DFT results

compound; space group; case; method; remark; result
theta-Al2O3; C2/m; interstitial H, charge 0, spin 1/2, about Cs symmetry, nucleus: O with 1 H at 1.52 Å and 3 Al at 1.78 to 1.92 Å, 1.52 Å from the atom with the most spin; PBEsol on HSE06 geometries; this charge is never the stable one; "isotropic hyperfine parameter a for ¹⁷O -120 MHz; anisotropic ¹⁷O hyperfine coupling constant b (A∥ = a + 2b) -29.8 MHz; electric quadrupole interaction constant eQV_zz/h of O-17 -0.43 MHz; site spin magnetisation (Voronoi-cell integration) 0.186 electrons"
rutile TiO2 with 2 Y_Ti and 1 V_O per 8-f.u. cell; -; most stable structure found, P1 symmetry, monodomain (101) film epitaxially constrained to MoO2, axes referred to ideal rutile, evaluated at fixed strain and 0 K; GGA-PBEsol; "the same calculation in r2SCAN+rVV10 missed its lab check; r2SCAN+rVV10 missed a lab check of how strain shifts anatase's soft mode; undoped rutile TiO2 comes out much too soft"; "out-of-plane ΔP at 1 MV/cm (softer polarity) 3.55 μC cm⁻²; volumetric energy storage density (ESD) at 1 MV/cm across the film thickness in the softer bias polarity 1.77 J/cm³"
near-interface oxygen vacancy in a-SiO2/a-InGaZnO4; -; 4.3 Å from interface 2 in a-SiO2, coordinated by 2 Si; HSE06 hybrid DFT; "one site in one model; one charge is only metastable; includes a wider rearrangement of the stack; not converged with the cell's size; this method missed its lab check"; "ε(+2/0) − E_VBM, a-SiO2 3.81 eV; (+2/0) charge transition level below the CBM of amorphous SiO2 3.66 eV"
product complex of the gas-phase protolysis Ir(acac)(CO)2 + HI → IrI(CO)2 + Hacac; -; "singlet; Hacac: acetylacetone (enol), acac: acetylacetonate"; r2SCAN-D4//ωB97X-D3(BJ); not checked against measurements; relative enthalpy at 298 K (vs. separated reactants) -61.8 kJ/mol
amorphous mixed oxide of indium, gallium and zinc in the atomic proportions 3:2:1; -; "O atom (bonded to 2 In and 1 Ga; 3.97 Å from the defect) at interstitial H (charge +1; as a hydroxyl; nearest metals Ga at 2.4 Å, In at 2.6 Å, In at 2.9 Å, In at 2.9 Å and In at 3.1 Å)"; LAK on r2SCAN geometries; "such values missed their lab check; a learned potential made the glass; includes a lasting rearrangement of the glass"; C_Q (e²qQ/h) of ¹⁷O 4.77 MHz
Al2Ca; Fd-3m; interstitial Cl; LAK + defect scattering theory; not checked against measurements; dρ_0/dc (c → 0) 15.5 μΩ cm per at.%
gas-phase dissociative ionization e⁻ + In(dmp) → In + dmp⁺ (rearranged) + 2 e⁻; -; dmp: 3-dimethylaminopropyl; B2GP-PLYP-D3(BJ)//ωB97X-D3(BJ); not checked against measurements; reaction threshold energy from thermochemistry at 0 K 7.44 eV
amorphous Ta2O5 with 4.7 OH/nm²; -; "reaction O-Hf(C5H5)(NMe2)2* + H2O → O-Hf(C5H5)(NMe2)(OH)* + HNMe2 (co-reactant's ligand exchange; following O-H* + HfCp(NMe2)3 → O-Hf(C5H5)(NMe2)2* + HNMe2; the grafted Hf is bonded to one O of the surface), 1.27 nm² surface cell"; r2SCAN+rVV10; "one patch of a glass that a learned potential made; other bonds change too"; ZPE(separated products) − ZPE(separated reactants) 0.10 eV
gaseous Li(MeCp); -; name: (methylcyclopentadienyl)lithium; r2SCAN-D4//ωB97X-D3(BJ); not checked against measurements; "vertical ionization energy 7.53 eV; first adiabatic ionization energy 7.11 eV"
the gas-phase dissociative ionization e⁻ + InMe2(OMe) → InMe2 + OCH3⁺ (rearranged) + 2 e⁻; -; -; ωB97M-V//ωB97X-D3(BJ); not checked against measurements; reaction threshold energy from thermochemistry at 0 K 10.52 eV
amorphous mixed oxide of indium, gallium and zinc in the atomic proportions 4:1:1; -; "In atom (bonded to 6 O; 3.15 Å from the defect) at interstitial H (charge +1; as a hydroxyl; nearest metals In at 2.5 Å, In at 2.6 Å, In at 2.8 Å, Ga at 3.1 Å and In at 3.1 Å)"; r2SCAN meta-GGA; "not checked against measurements; a learned potential made the glass; without the cell's charged background, about 0.2 eV higher per unit of positive charge; with the core hole its sign may differ"; "initial-state indium 1s core-electron binding energy minus its mean value in the film without defects 0.31 eV; initial-state In 1s core-level binding energy shift relative to the same atom in the defect-free structure 0.12 eV"
amorphous HfO2 with 6.7 OH per nm²; -; "dimethylbis(methylcyclopentadienyl)hafnium adsorbed on a full inhibitor layer of butanethiol (bound by BuSH + OH* → C4H9S* + H2O; 3.3 per nm²), less one molecule per cell,, 1.19 nm² cell"; transition-state theory on rev-vdW-DF2//r2SCAN+rVV10; "not checked against measurements; one patch of a glass that a learned potential made; with estimated vibrations"; "Arrhenius Ea for molecular desorption at 250 °C 0.71 eV; log10 of the rate coefficient for molecular desorption in s⁻¹ at 150 °C 9.8; log10 of the rate coefficient for molecular desorption in s⁻¹ at 250 °C 11.5; log10 of the rate coefficient for molecular desorption in s⁻¹ at 350 °C 12.6"
bare β-Si3N4(10-10); -; "etch step *NH + HBr(g) → Br (on 1 Si) + *NH-H (HBr splitting its H-Br bond; once the site has reacted with 1 HBr), 1.32 nm² cell"; r2SCAN+rVV10; "not checked against measurements; a barrierless path may exist"; "activation energy from the adsorbed state 0.06 eV; TS energy relative to isolated reactants -0.42 eV"
the reaction SiBrI2* → SiI2* + Br* on Si-terminated TaSi2(10-12); -; -; rev-vdW-DF2; not checked against measurements; ΔE_rxn (species adsorbed separately) -0.28 eV
polar o-HfO2 with 6.25% of the cations replaced by Y and 1.56% of the O sites left vacant as compensation; -; (111) film, -3% epitaxial strain, one Hf30Y2O63 SQS supercell; GGA-PBEsol; not checked against measurements; "unit-cell dimension a 5.169 Å; unit-cell dimension along the b axis 4.984 Å; unit-cell parameter c 5.039 Å"
amorphous mixed oxide of indium, gallium and zinc in the atomic proportions 5:1:6; -; O atom (bonded to 1 In and 3 Zn at 1.95 to 2.19 Å), no defects, quench #4; HSE06 on r2SCAN geometries; "such values missed their lab check; a learned potential made the glass"; C_Q (e²qQ/h) of ¹⁷O -1.86 MHz